r2SCAN predicts that Zr2O2Te (P-3m1) has a net magnetic moment of 0.00 μB per atom.

r2SCAN+U gives SrY5V6O24 (I-4m2) (remark: the magnetic order is undecided) a net magnetic moment of 0.03 μB per atom.

r2SCAN gives Ruddlesden-Popper Ca3Ti2O7 a net magnetic moment of 0.00 μB per atom.

r2SCAN predicts that CoRuGa2 (Fm-3m) has a net magnetic moment of 0.00 μB per atom.

r2SCAN predicts that strontium fluorotitanate (P42/mcm) has a net magnetic moment of 0.00 μB per atom.

HSE06+D3 gives LiAlSn2S4 (P-1) a net magnetic moment of 0.00 μB per atom.

r2SCAN gives Sr4AgO6 (P-1) a net magnetic moment of 0.00 μB per atom.

r2SCAN gives V2W4B2C5 (P-6m2) a net magnetic moment of 0.00 μB per atom.

r2SCAN gives ErAu3 (Pmmn) (remark: 4f moments left out) a net magnetic moment of 0.00 μB per atom.

r2SCAN predicts that InB3P4 (I-42m) has a net magnetic moment of 0.00 μB per atom.

r2SCAN+rVV10 predicts that Cu19Sn20I (R-3m) has a net magnetic moment of 0.00 μB per atom.

r2SCAN gives AgInI2 (I4/mcm) a net magnetic moment of 0.00 μB per atom.

r2SCAN gives Ti2Ta5Ge2C6 (P-3m1) a net magnetic moment of 0.00 μB per atom.

r2SCAN gives Hf5Ge2N4 (P-6m2) a net magnetic moment of 0.00 μB per atom.

r2SCAN+U+rVV10 predicts that Co2ReO4(OH)3 (P-3) (remark: the magnetic order is undecided) has a net magnetic moment of 0.46 μB per atom.

HSE06 gives carborundum (Pnma) a net magnetic moment of 0.00 μB per atom.